Computed values

| compound | symmetry | case | theory | remark | result |
|---|---|---|---|---|---|
| AgZn2AlTe4 | I-42m, #121 | - | HSE06 | - | theoretical band gap E_g 2.01 eV |
| Sc4Zr5W2C8 | C2/m, #12 | - | r²SCAN | - | heat of formation -0.67 eV/atom |
| (231) ordered Sn0.1Si0.9 surface | I-4, #82 | - | r²SCAN | may be polar | surface energy 1.45 J m⁻² |
| NaAgSnTe2 | Pnma | (101) surface | r2SCAN+rVV10 | - | surface energy 0.31 J m⁻² |
| K2Cr4O13 | P21/c | - | HSE06 | - | theoretical band gap E_g 3.31 eV |
| BaMg2CdAl2Ge2O10F2 | C2, #5 | carriers: electrons | HSE06 with spin-orbit coupling where it matters, at 300 K | - | electron density-of-states effective mass (HSE06) 0.42 m0 |
| SbPSeS2 | P21/c, #14 | - | r2SCAN+D4 | - | shear modulus μ 13 GPa; Young's modulus 32 GPa |
| Ta3VAsP3 | Pmm2, #25 | - | PBEsol | - | shear modulus μ 118 GPa; Young's modulus 297 GPa |
| Mn2Co5Si12 | P4/mmm, #123 | V_{Mn}⁰, Mn-rich conditions | r²SCAN | - | formation energy E_f 0.08 eV |
| Cu7Mo3O15(ClO4)(OH) | P1, #1 | - | HSE06 | - | heat of formation -1.04 eV/atom |
| Cs4Li4CrMo3O16 | P-43m, #215 | - | r²SCAN | - | ε_∞ (r2SCAN) 2.53 |
| (011) CdZn2F6 surface | Pnma, #62 | - | r²SCAN | - | surface energy 0.64 J m⁻² |
| Nb6BiTe | Pm-3, #200 | - | r²SCAN | - | volume 18.7 Å³ per atom |
| KSr7Ir4Ta4O24 | R3 | neutral O vacancy, O-rich | r²SCAN | - | formation energy E_f 4.29 eV |
| LaB3N | I4/mmm | - | r²SCAN | - | D_calc 5.16 g/cc; E_compound − E_competing phases 81 meV atom⁻¹; cohesive energy E_c 6.37 eV/atom; density of states at the Fermi level 0.10 per eV per atom |
| In2SbSe2 | R-3m, #166 | - | HSE06 | - | theoretical minimum direct band gap 0.57 eV; theoretical SOC-corrected band gap 0.45 eV |